At the r²SCAN level, Zr₃NiPt₂ZnGa₂ (space group Amm2) shows a mean imaginary part of the interband dielectric function from 800 to 2500 nm of 26.
According to r²SCAN, intermetallic VMoRh₆ (space group P4/mmm) has a mean imaginary part of the interband dielectric function from 800 to 2500 nm of 74.
At the r²SCAN level, intermetallic YScZn₂Sn₂ (space group P6₃/mmc) shows a mean imaginary part of the interband dielectric function from 800 to 2500 nm of 24.
At the r²SCAN level, Y₂GeSi (space group Pmc2₁) shows a mean imaginary part of the interband dielectric function from 800 to 2500 nm of 18.
At the r²SCAN level, intermetallic Ca₂Zn₄Ga₃Al (space group P4̄m2) shows a mean imaginary part of the interband dielectric function from 800 to 2500 nm of 17.
At the r²SCAN level, Zr₂CoPTe (space group P6₃/mmc) shows a mean imaginary part of the interband dielectric function from 800 to 2500 nm of 10.
According to r²SCAN, yttrium rhodium silicide (YRh₃Si₂) (space group P6/mmm) has a mean imaginary part of the interband dielectric function from 800 to 2500 nm of 30.
According to r²SCAN, intermetallic Sr₃Sn₅ (space group Cmcm) has a mean imaginary part of the interband dielectric function from 800 to 2500 nm of 24.
According to r²SCAN, intermetallic YAu₂In (space group P6₃/mmc) has a mean imaginary part of the interband dielectric function from 800 to 2500 nm of 35.
At the r2SCAN+rVV10 level, Ta₂PdSe₄S₂ (space group C2/m) shows a mean imaginary part of the interband dielectric function from 800 to 2500 nm of 5.7.
At the r²SCAN level, intermetallic Ag₂PdSn (space group F4̄3m) shows a mean imaginary part of the interband dielectric function from 800 to 2500 nm of 17.
At the r²SCAN level, Sc4AlN2S (space group P-6m2) shows a mean imaginary part of the interband dielectric function from 800 to 2500 nm of 15.
At the r²SCAN level, intermetallic Sr₂ZnGa₄Al₃ (space group P4̄m2) shows a mean imaginary part of the interband dielectric function from 800 to 2500 nm of 22.
According to r²SCAN, intermetallic Y₂Zn₄Ga₃Al (space group P4̄m2) has a mean imaginary part of the interband dielectric function from 800 to 2500 nm of 26.
According to r²SCAN, intermetallic MgPd₅Au₆ (space group Immm) has a mean imaginary part of the interband dielectric function from 800 to 2500 nm of 25.
According to r²SCAN, technetium hydride (Tc₂H) (space group P3̄m1) has a mean imaginary part of the interband dielectric function from 800 to 2500 nm of 27.
At the r2SCAN+rVV10 level, Y4RuSe2 (space group Cmcm) shows a mean imaginary part of the interband dielectric function from 800 to 2500 nm of 22.
According to r²SCAN, intermetallic Ru₅PdAl₆ (space group Immm) has a mean imaginary part of the interband dielectric function from 800 to 2500 nm of 18.
According to r²SCAN, intermetallic SrCaLa₂In₄ (space group R3̄m) has a mean imaginary part of the interband dielectric function from 800 to 2500 nm of 21.
According to r²SCAN, intermetallic V₂WIr₅ (space group Pbam) has a mean imaginary part of the interband dielectric function from 800 to 2500 nm of 78.
At the r²SCAN level, U2Ru2Sn (space group P4/mbm) shows a mean imaginary part of the interband dielectric function from 800 to 2500 nm of 53.
According to r²SCAN, calcium gold germanide (Ca₅Au₂Ge) (space group I4/mcm) has a mean imaginary part of the interband dielectric function from 800 to 2500 nm of 32.
At the r²SCAN level, intermetallic HfPd₂Au₆ (space group C2/m) shows a mean imaginary part of the interband dielectric function from 800 to 2500 nm of 37.
At the r2SCAN+rVV10 level, barium calcium rhodium silicide (BaCaRh₂Si₂) (space group P4mm) shows a mean imaginary part of the interband dielectric function from 800 to 2500 nm of 24.